crystal & symmetry & case & method & result \\
\hline
tetragonal Sc3O4 & I4/mmm & - & r2SCAN & volume per atom 11.7 Å^3/atom \\
zincospiroffite (Zn2Te3O8) & - & temperature: 900, bands: hse06, carriers: electrons, doping: 19 & AMSET without the carriers' screening of phonons (r²SCAN's bands fitted to HSE06's, with spin-orbit coupling) & n-type Seebeck coefficient S (10¹⁹ cm⁻³, 900 K, AMSET) -549 μV/K; AMSET-calculated power factor (PF) at 900 K, maximised over electron concentration 2.3 μW/(cm K²); AMSET-calculated best-axis power factor (PF) at 900 K, maximized over electron concentration 4.4 μW/(cm K²); n-type power factor anisotropy at 900 K (AMSET, best-axis peak over worst-axis value at the same doping) 4.3; peak n-type ZT at 900 K with an assumed lattice thermal conductivity 0.19 \\
cubic AcP & Fm-3m & - & r²SCAN+rVV10 & shear modulus G 45 GPa; Young's modulus (Y) 112 GPa \\
orthorhombic CaGeN2 & P212121 & - & r2SCAN & volume per atom 13.1 Å^3/atom \\
RbKSi6As6 & Pm & - & HSE06 & calculated energy gap 1.46 eV \\
tetragonal Be3ZnTe4 & I-42m & temperature: 300 & Boltzmann equation in PET-MAD, on a structure that the potential relaxed and DFT didn't & mean lattice thermal conductivity κL at 300 K (BTE, machine learning potential) 22.93 W/m-K; lattice thermal conductivity (LTC) along the highest-LTC direction, MLFF-based BTE, 300 K 23.92 W/m-K; Boltzmann-transport lattice thermal conductivity κl along the poorest-conducting direction at 300 K from a machine-learned force field 20.94 W/m-K; κph anisotropy ratio (max/min, 300 K, MLFF + BTE) 1.14; isotopically pure mean κL at 300 K (MLIP, BTE) 25.19 W/m-K; MLIP-BTE average phonon linewidth normalized by frequency at 300 K 0.49 % \\
rhombohedral HgCaO2 & R-3m & temperature: 300 & Boltzmann equation in PET-MAD, on a structure that the potential relaxed and DFT didn't & coherence fraction κC/κL at 300 K (MLIP, BTE) 1.20 %; relative weight of the four-phonon channel in the scattering of phonons that carry heat, from MLIP-based Boltzmann transport at 300 K 6.4 %; mean free path above which phonons carry half of the heat at 300 K (Boltzmann transport, machine-learned potential) 38.1 nm; lattice thermal conductivity along the a axis at 300 K from the Boltzmann transport equation with a machine learning interatomic potential 12.18 W/m-K; phononic thermal conductivity κph parallel to the crystallographic b axis at 300 K from the BTE with a machine learning potential (MLP) 12.18 W/m-K; c-axis lattice thermal conductivity at 300 K from the Boltzmann transport equation with a machine-learned potential 16.76 W/m-K \\
Sr3LaGe4O12 & Im-3m & - & r2SCAN & difference in %R between polarizations (λ = 633 nm) 0 points; average interband ε2 from 800 to 2500 nm 0.0; average 700–1350 nm optical absorption per particle volume for a small spherical nanoparticle in water 35.8 μm² per μm³; average 400–700 nm optical absorption per particle volume for a small spherical nanoparticle in water 1.3 μm² per μm³ \\